Calculated properties

Calculations on monoclinic Rb3Mn2S4 (rubidium manganese sulfide) (C2/c, monoclinic) with r2SCAN+rVV10 yield a Mn-site Vzz of 4.31 ×10²¹ V/m², a Mn-site field-gradient asymmetry parameter of 0.26, a modulus of the manganese nuclear quadrupole coupling e²Qq/h of 34.4 MHz and a highest-frequency Mn NQR line of 10.2 MHz.